Calculated properties

crystal; symmetry; case; theory; remark; result
rhombohedral Hg2Be3Se5; R3m; -; SevenNet-0 (machine-learned potential); -; "elastic constant C44 10.74 GPa; Poisson's ratio (Hill average) 0.368; longitudinal speed of sound in a polycrystal 3.653 km/s; transverse speed of sound in a polycrystal 1.671 km/s; elastic Debye temperature 199.2 K"
tetragonal Al4C2SSe; I-4; -; PET-OMat-S+D3(BJ) (machine-learned potential); -; "elastic constant C44 95.71 GPa; Poisson's ratio (Hill average) 0.252; longitudinal speed of sound in a polycrystal 7.905 km/s; transverse speed of sound in a polycrystal 4.550 km/s; elastic Debye temperature 600.9 K"
cubic TaPt3; Pm-3m; -; PBEsol; -; "elastic constant C44 79.86 GPa; Poisson's ratio (Hill average) 0.372; longitudinal speed of sound in a polycrystal 4.407 km/s; transverse speed of sound in a polycrystal 1.988 km/s; elastic Debye temperature 268.1 K"
hexagonal CoWAs2; P6_3/mmc; -; PET-OMat-S (machine-learned potential); -; "elastic constant C44 121.4 GPa; Poisson's ratio (Hill average) 0.315; longitudinal speed of sound in a polycrystal 4.958 km/s; transverse speed of sound in a polycrystal 2.578 km/s; elastic Debye temperature 347.1 K"
BaNiGe2; R-3m; -; MACE-MPA-0 (machine-learned potential); -; "elastic constant C44 38.32 GPa; Poisson's ratio (Hill average) 0.281; longitudinal speed of sound in a polycrystal 4.059 km/s; transverse speed of sound in a polycrystal 2.239 km/s; elastic Debye temperature 263.2 K"
rhombohedral Li3PtPd8; R-3m; -; PET-OMAD-S (machine-learned potential); -; "elastic constant C44 34.39 GPa; Poisson's ratio (Hill average) 0.331; longitudinal speed of sound in a polycrystal 4.640 km/s; transverse speed of sound in a polycrystal 2.331 km/s; elastic Debye temperature 305.8 K"
tetragonal ordered Hf0.8Zr0.2Ir; P4/mmm; -; PET-OMat-S (machine-learned potential); -; "elastic constant C44 56.04 GPa; Poisson's ratio (Hill average) 0.391; longitudinal speed of sound in a polycrystal 3.918 km/s; transverse speed of sound in a polycrystal 1.659 km/s; elastic Debye temperature 214.8 K"
K3SF; Pm-3m; -; PBEsol+D3(BJ); -; "elastic constant C44 11.92 GPa; Poisson's ratio (Hill average) 0.255; longitudinal speed of sound in a polycrystal 4.815 km/s; transverse speed of sound in a polycrystal 2.760 km/s; elastic Debye temperature 318.8 K"
cubic Ni3Sb; Pm-3m; -; vdW-DF-cx; -; "elastic constant C44 82.21 GPa; Poisson's ratio (Hill average) 0.330; longitudinal speed of sound in a polycrystal 5.481 km/s; transverse speed of sound in a polycrystal 2.762 km/s; elastic Debye temperature 394.8 K"
tetragonal KLaI4; P4/mmm; -; PBEsol; -; "elastic constant C44 4.45 GPa; Poisson's ratio (Hill average) 0.315; longitudinal speed of sound in a polycrystal 2.628 km/s; transverse speed of sound in a polycrystal 1.367 km/s; elastic Debye temperature 131.6 K; hole mass (harmonic mean over directions) 0.628 m_e"
cubic CsNa2P; Fm-3m; -; LDA; -; "elastic constant C44 0.68 GPa; Poisson's ratio (Hill average) 0.414"
cubic Cs3SO4H; P-43m; -; r²SCAN; -; "elastic constant C44 10.44 GPa; Poisson's ratio (Hill average) 0.279; longitudinal speed of sound in a polycrystal 3.085 km/s; transverse speed of sound in a polycrystal 1.707 km/s; elastic Debye temperature 197.0 K"
Cs2FeSe2O6; R-3m; -; PBEsol; -; "elastic constant C44 13.79 GPa; largest spin moment on one atom 3.507 μB; Poisson's ratio (Hill average) 0.313; longitudinal speed of sound in a polycrystal 3.829 km/s; transverse speed of sound in a polycrystal 1.998 km/s; elastic Debye temperature 258.1 K"
trigonal NbTaInC; P-3m1; on the lattice of NbVInC; SevenNet-l3i5 (machine-learned potential); -; "elastic constant C44 87.09 GPa; Poisson's ratio (Hill average) 0.348; longitudinal speed of sound in a polycrystal 5.325 km/s; transverse speed of sound in a polycrystal 2.574 km/s; elastic Debye temperature 350.1 K"
hexagonal HfNi6Ge6; P6/mmm; -; MACE-MPA-0 (machine-learned potential); -; "elastic constant C44 60.35 GPa; Poisson's ratio (Hill average) 0.295; longitudinal speed of sound in a polycrystal 5.221 km/s; transverse speed of sound in a polycrystal 2.814 km/s; elastic Debye temperature 390.8 K"
rhombohedral Mg2Sn5S5Se2; R3m; -; PET-OMAD-S (machine-learned potential); -; "elastic constant C44 45.32 GPa; Poisson's ratio (Hill average) 0.295; longitudinal speed of sound in a polycrystal 4.395 km/s; transverse speed of sound in a polycrystal 2.370 km/s; elastic Debye temperature 278.5 K"
tetragonal CuTa4W5; P4/mmm; -; PET-OMAD-S (machine-learned potential); -; "elastic constant C44 71.28 GPa; Poisson's ratio (Hill average) 0.372; longitudinal speed of sound in a polycrystal 4.248 km/s; transverse speed of sound in a polycrystal 1.917 km/s; elastic Debye temperature 255.6 K"
tetragonal AgAlPbTe4; I-4; -; MACE-MPA-0 (machine-learned potential); -; "elastic constant C44 9.08 GPa; Poisson's ratio (Hill average) 0.353; longitudinal speed of sound in a polycrystal 2.269 km/s; transverse speed of sound in a polycrystal 1.082 km/s; elastic Debye temperature 110.2 K"
CdGa2SiO6; R3; -; MACE-MPA-0 (machine-learned potential); -; "elastic constant C44 52.24 GPa; Poisson's ratio (Hill average) 0.316; longitudinal speed of sound in a polycrystal 6.867 km/s; transverse speed of sound in a polycrystal 3.565 km/s; elastic Debye temperature 547.7 K"
rhombohedral Co2Cu3; R-3m; -; PET-OMat-S (machine-learned potential); -; "elastic constant C44 51.97 GPa; Poisson's ratio (Hill average) 0.323; longitudinal speed of sound in a polycrystal 5.250 km/s; transverse speed of sound in a polycrystal 2.684 km/s; elastic Debye temperature 397.7 K"
trigonal CaScPd2As2; P-3m1; -; PET-OMat-S (machine-learned potential); -; "elastic constant C44 26.79 GPa; Poisson's ratio (Hill average) 0.345; longitudinal speed of sound in a polycrystal 4.316 km/s; transverse speed of sound in a polycrystal 2.100 km/s; elastic Debye temperature 261.0 K"
Mo4IrRhCo2; P4/mmm; -; PET-OMat-S (machine-learned potential); -; "elastic constant C44 154.5 GPa; Poisson's ratio (Hill average) 0.305; longitudinal speed of sound in a polycrystal 5.861 km/s; transverse speed of sound in a polycrystal 3.105 km/s; elastic Debye temperature 429.4 K"
AuCu2InSn4; P-3m1; -; MACE-MPA-0 (machine-learned potential); -; "elastic constant C44 20.11 GPa; Poisson's ratio (Hill average) 0.375; longitudinal speed of sound in a polycrystal 3.061 km/s; transverse speed of sound in a polycrystal 1.369 km/s; elastic Debye temperature 161.8 K"
trigonal Cd2Zn4S3Se3; P3m1; -; Stillinger-Weber (force field); -; "elastic constant C44 34.29 GPa; Poisson's ratio (Hill average) 0.293; longitudinal speed of sound in a polycrystal 4.885 km/s; transverse speed of sound in a polycrystal 2.644 km/s; elastic Debye temperature 309.6 K"
trigonal LaAu2PdGa2; P-3m1; -; PET-OMat-S (machine-learned potential); -; "elastic constant C44 22.18 GPa; Poisson's ratio (Hill average) 0.389; longitudinal speed of sound in a polycrystal 3.314 km/s; transverse speed of sound in a polycrystal 1.411 km/s; elastic Debye temperature 174.3 K"
trigonal Ti2SiCrC4; P3m1; on the lattice of Ti2SiMoC4; MACE-MPA-0 (machine-learned potential); -; "elastic constant C44 47.47 GPa; Poisson's ratio (Hill average) 0.283; longitudinal speed of sound in a polycrystal 6.922 km/s; transverse speed of sound in a polycrystal 3.808 km/s; elastic Debye temperature 545.9 K"
cubic CoNiAl4O8; F-43m; -; PBEsol; not the ground state; "elastic constant C44 105.2 GPa; largest spin moment on one atom 2.454 μB; Poisson's ratio (Hill average) 0.346; longitudinal speed of sound in a polycrystal 8.195 km/s; transverse speed of sound in a polycrystal 3.975 km/s; elastic Debye temperature 629.7 K"
tetragonal Mg2SnSiN4; I-4; -; MACE-MPA-0 (machine-learned potential); -; "elastic constant C44 113.9 GPa; Poisson's ratio (Hill average) 0.276; longitudinal speed of sound in a polycrystal 7.585 km/s; transverse speed of sound in a polycrystal 4.219 km/s; elastic Debye temperature 601.0 K"
tetragonal LaAg6Si2; P4/mmm; -; PET-OMAD-S (machine-learned potential); -; "elastic constant C44 50.11 GPa; Poisson's ratio (Hill average) 0.350; longitudinal speed of sound in a polycrystal 4.103 km/s; transverse speed of sound in a polycrystal 1.973 km/s; elastic Debye temperature 251.9 K"
tetragonal CsFe2P2; I4/mmm; -; PET-OMat-S (machine-learned potential); -; "elastic constant C44 25.11 GPa; Poisson's ratio (Hill average) 0.204; longitudinal speed of sound in a polycrystal 4.304 km/s; transverse speed of sound in a polycrystal 2.625 km/s; elastic Debye temperature 314.5 K"
cubic PuSi3; Pm-3m; -; LDA; not the ground state; "elastic constant C44 99.40 GPa; largest spin moment on one atom 3.869 μB; Poisson's ratio (Hill average) 0.179; longitudinal speed of sound in a polycrystal 5.253 km/s; transverse speed of sound in a polycrystal 3.283 km/s; elastic Debye temperature 432.2 K"
rhombohedral ZnGeN2; R3m; -; PET-OMAD-S (machine-learned potential); -; "elastic constant C44 68.43 GPa; Poisson's ratio (Hill average) 0.288; longitudinal speed of sound in a polycrystal 6.618 km/s; transverse speed of sound in a polycrystal 3.614 km/s; elastic Debye temperature 531.6 K"